Simulation summary

Crystal & Case & Method & Result \\
\hline
the reaction CH3O* → CH3* + O* on Al/Ni-terminated NiAl(110) & - & rev-vdW-DF2 & dTS(C-O), breaking bond 1.98 Å; magnitude of the imaginary vibrational wavenumber at the saddle point, slab kept rigid 563 cm⁻¹; net QTAIM charge on the adsorbate in the transition state -1.21 e; zero-point energy contribution to the forward activation barrier -0.11 eV \\
α-quartz SiO2(0001) with 9.7 geminal silanols per nm² & Cl atom (bonded to Ta; Cl-Ta 2.31 Å; one of 4 alike) of intact adsorbed TaCl5, coverage 0.70 per nm² & r2SCAN on r2SCAN+rVV10 geometries & Cl Bader charge (ground state) -0.51 e; Bader charge on Cl in the core-hole state, including the charge of the hole 0.10 e; Bader electrons gained by the adsorbate upon core-hole creation (overestimates the charge transfer) 0.08; range (max − min) of Cl 2p3/2 shifts over like atoms in the initial-state approximation 0.08 eV \\